DFT results

When In2 P2 Sr1 in P63/mmc (temperature: 300) is calculated with Boltzmann equation in PET-MAD, on a structure that the potential relaxed and DFT didn't, the ratio of coherences' conductivity κC to total lattice thermal conductivity at room temperature (Boltzmann equation, machine-learned force field) is 2.00 %, the 4ph share of the total scattering rate of heat-carrying phonons at room temperature (phonon BTE with an ML potential) is 6.5 %, the phonon mean free path at which the normalized cumulative κL reaches 0.5 (BTE with an MLFF, T = 300 K) is 47.5 nm, the a-axis lattice thermal conductivity at room temperature (BTE, machine-learned potential) is 7.27 W/(m·K), the bb component of the lattice thermal conductivity tensor at room temperature (BTE with MLIP force constants) is 7.27 W/(m·K) and the lattice thermal conductivity κL in the c direction at room temperature from the phonon BTE with a machine learning interatomic potential is 5.30 W/(m·K).

We ran Boltzmann equation in PET-MAD, on a structure that the potential relaxed and DFT didn't on Al3 Ga1 N4 in P-4m2 (temperature: 300, grain: 20) and found that its ratio of coherences' conductivity κC to total lattice thermal conductivity at room temperature (Boltzmann equation, machine-learned force field) is 0.00 %, its 4ph share of the total scattering rate of heat-carrying phonons at room temperature (phonon BTE with an ML potential) is 2.0 %, its phonon mean free path at which the normalized cumulative κL reaches 0.5 (BTE with an MLFF, T = 300 K) is 164.9 nm, its a-axis lattice thermal conductivity at room temperature (BTE, machine-learned potential) is 144.72 W/(m·K), its bb component of the lattice thermal conductivity tensor at room temperature (BTE with MLIP force constants) is 144.72 W/(m·K) and its lattice thermal conductivity κL in the c direction at room temperature from the phonon BTE with a machine learning interatomic potential is 77.44 W/(m·K).

We ran Boltzmann equation in PET-MAD, on a structure that the potential relaxed and DFT didn't on Fe1 P8 Ru1 in C2 (temperature: 300) and found that its ratio of coherences' conductivity κC to total lattice thermal conductivity at room temperature (Boltzmann equation, machine-learned force field) is 0.26 %, its 4ph share of the total scattering rate of heat-carrying phonons at room temperature (phonon BTE with an ML potential) is 2.4 %, its phonon mean free path at which the normalized cumulative κL reaches 0.5 (BTE with an MLFF, T = 300 K) is 95.5 nm, its a-axis lattice thermal conductivity at room temperature (BTE, machine-learned potential) is 36.22 W/(m·K), its bb component of the lattice thermal conductivity tensor at room temperature (BTE with MLIP force constants) is 29.80 W/(m·K) and its lattice thermal conductivity κL in the c direction at room temperature from the phonon BTE with a machine learning interatomic potential is 26.36 W/(m·K).

We ran Boltzmann equation in PET-MAD, on a structure that the potential relaxed and DFT didn't on Cu1 Ga1 Hg1 Se4 Zn1 in P-421m (temperature: 300) and found that its ratio of coherences' conductivity κC to total lattice thermal conductivity at room temperature (Boltzmann equation, machine-learned force field) is 13.52 %, its 4ph share of the total scattering rate of heat-carrying phonons at room temperature (phonon BTE with an ML potential) is 21.8 %, its phonon mean free path at which the normalized cumulative κL reaches 0.5 (BTE with an MLFF, T = 300 K) is 8.3 nm, its a-axis lattice thermal conductivity at room temperature (BTE, machine-learned potential) is 1.33 W/(m·K), its bb component of the lattice thermal conductivity tensor at room temperature (BTE with MLIP force constants) is 1.33 W/(m·K) and its lattice thermal conductivity κL in the c direction at room temperature from the phonon BTE with a machine learning interatomic potential is 0.54 W/(m·K).

We ran Boltzmann equation in PET-MAD, on a structure that the potential relaxed and DFT didn't on Cs4 O7 Ti2 Tl2 in P21/c (temperature: 300) and found that its ratio of coherences' conductivity κC to total lattice thermal conductivity at room temperature (Boltzmann equation, machine-learned force field) is 48.64 %, its 4ph share of the total scattering rate of heat-carrying phonons at room temperature (phonon BTE with an ML potential) is 13.0 %, its phonon mean free path at which the normalized cumulative κL reaches 0.5 (BTE with an MLFF, T = 300 K) is 3.0 nm, its a-axis lattice thermal conductivity at room temperature (BTE, machine-learned potential) is 0.40 W/(m·K), its bb component of the lattice thermal conductivity tensor at room temperature (BTE with MLIP force constants) is 0.48 W/(m·K) and its lattice thermal conductivity κL in the c direction at room temperature from the phonon BTE with a machine learning interatomic potential is 0.42 W/(m·K).

We ran Boltzmann equation in PET-MAD, on a structure that the potential relaxed and DFT didn't on Ru2TiSn in Fm-3m (temperature: 300) and found that its ratio of coherences' conductivity κC to total lattice thermal conductivity at room temperature (Boltzmann equation, machine-learned force field) is 0.72 %, its 4ph share of the total scattering rate of heat-carrying phonons at room temperature (phonon BTE with an ML potential) is 6.6 %, its phonon mean free path at which the normalized cumulative κL reaches 0.5 (BTE with an MLFF, T = 300 K) is 39.4 nm, its a-axis lattice thermal conductivity at room temperature (BTE, machine-learned potential) is 24.65 W/(m·K), its bb component of the lattice thermal conductivity tensor at room temperature (BTE with MLIP force constants) is 24.65 W/(m·K) and its lattice thermal conductivity κL in the c direction at room temperature from the phonon BTE with a machine learning interatomic potential is 24.65 W/(m·K).

We ran Boltzmann equation in PET-MAD, on a structure that the potential relaxed and DFT didn't on Ba1 La2 O8 Si2 in P3 (temperature: 300) and found that its ratio of coherences' conductivity κC to total lattice thermal conductivity at room temperature (Boltzmann equation, machine-learned force field) is 69.07 %, its 4ph share of the total scattering rate of heat-carrying phonons at room temperature (phonon BTE with an ML potential) is 14.9 %, its phonon mean free path at which the normalized cumulative κL reaches 0.5 (BTE with an MLFF, T = 300 K) is 0.9 nm, its a-axis lattice thermal conductivity at room temperature (BTE, machine-learned potential) is 0.56 W/(m·K), its bb component of the lattice thermal conductivity tensor at room temperature (BTE with MLIP force constants) is 0.56 W/(m·K) and its lattice thermal conductivity κL in the c direction at room temperature from the phonon BTE with a machine learning interatomic potential is 0.86 W/(m·K).

We ran Boltzmann equation in PET-MAD, on a structure that the potential relaxed and DFT didn't on F4 Ga2 O1 in P21/c (temperature: 300) and found that its ratio of coherences' conductivity κC to total lattice thermal conductivity at room temperature (Boltzmann equation, machine-learned force field) is 12.00 %, its 4ph share of the total scattering rate of heat-carrying phonons at room temperature (phonon BTE with an ML potential) is 8.0 %, its phonon mean free path at which the normalized cumulative κL reaches 0.5 (BTE with an MLFF, T = 300 K) is 21.0 nm, its a-axis lattice thermal conductivity at room temperature (BTE, machine-learned potential) is 3.56 W/(m·K), its bb component of the lattice thermal conductivity tensor at room temperature (BTE with MLIP force constants) is 4.97 W/(m·K) and its lattice thermal conductivity κL in the c direction at room temperature from the phonon BTE with a machine learning interatomic potential is 5.45 W/(m·K).

We ran Boltzmann equation in PET-MAD, on a structure that the potential relaxed and DFT didn't on zinc-blende ZnS in F-43m (temperature: 300) and found that its ratio of coherences' conductivity κC to total lattice thermal conductivity at room temperature (Boltzmann equation, machine-learned force field) is 1.19 %, its 4ph share of the total scattering rate of heat-carrying phonons at room temperature (phonon BTE with an ML potential) is 22.7 %, its phonon mean free path at which the normalized cumulative κL reaches 0.5 (BTE with an MLFF, T = 300 K) is 426.2 nm, its a-axis lattice thermal conductivity at room temperature (BTE, machine-learned potential) is 44.71 W/(m·K), its bb component of the lattice thermal conductivity tensor at room temperature (BTE with MLIP force constants) is 44.71 W/(m·K) and its lattice thermal conductivity κL in the c direction at room temperature from the phonon BTE with a machine learning interatomic potential is 44.71 W/(m·K). In experiments on ZnS (F-43m), the thermal conductivity is 27 W/(m K) (m-ZnS grade) and the thermal conductivity is 0.26 W/(cm K) (zincblende, 300 K).

We ran Boltzmann equation in PET-OMat, on a structure that the potential relaxed and DFT didn't on As2 Ni1 O6 in P-31m (temperature: 300) and found that its ratio of coherences' conductivity κC to total lattice thermal conductivity at room temperature (Boltzmann equation, machine-learned force field) is 1.79 %, its 4ph share of the total scattering rate of heat-carrying phonons at room temperature (phonon BTE with an ML potential) is 4.7 %, its phonon mean free path at which the normalized cumulative κL reaches 0.5 (BTE with an MLFF, T = 300 K) is 37.0 nm, its a-axis lattice thermal conductivity at room temperature (BTE, machine-learned potential) is 18.95 W/(m·K), its bb component of the lattice thermal conductivity tensor at room temperature (BTE with MLIP force constants) is 18.95 W/(m·K) and its lattice thermal conductivity κL in the c direction at room temperature from the phonon BTE with a machine learning interatomic potential is 11.03 W/(m·K).

We ran Boltzmann equation in PET-MAD, on a structure that the potential relaxed and DFT didn't on Cu2 Li1 Se4 V1 in P-42m (temperature: 300) and found that its ratio of coherences' conductivity κC to total lattice thermal conductivity at room temperature (Boltzmann equation, machine-learned force field) is 3.43 %, its 4ph share of the total scattering rate of heat-carrying phonons at room temperature (phonon BTE with an ML potential) is 16.2 %, its phonon mean free path at which the normalized cumulative κL reaches 0.5 (BTE with an MLFF, T = 300 K) is 30.7 nm, its a-axis lattice thermal conductivity at room temperature (BTE, machine-learned potential) is 4.04 W/(m·K), its bb component of the lattice thermal conductivity tensor at room temperature (BTE with MLIP force constants) is 4.04 W/(m·K) and its lattice thermal conductivity κL in the c direction at room temperature from the phonon BTE with a machine learning interatomic potential is 0.95 W/(m·K).

When Ba1 Rb1 Sb1 in P-62m (temperature: 300) is calculated with Boltzmann equation in PET-MAD, on a structure that the potential relaxed and DFT didn't, the ratio of coherences' conductivity κC to total lattice thermal conductivity at room temperature (Boltzmann equation, machine-learned force field) is 12.00 %, the 4ph share of the total scattering rate of heat-carrying phonons at room temperature (phonon BTE with an ML potential) is 11.0 %, the phonon mean free path at which the normalized cumulative κL reaches 0.5 (BTE with an MLFF, T = 300 K) is 13.3 nm, the a-axis lattice thermal conductivity at room temperature (BTE, machine-learned potential) is 0.80 W/(m·K), the bb component of the lattice thermal conductivity tensor at room temperature (BTE with MLIP force constants) is 0.80 W/(m·K) and the lattice thermal conductivity κL in the c direction at room temperature from the phonon BTE with a machine learning interatomic potential is 0.81 W/(m·K).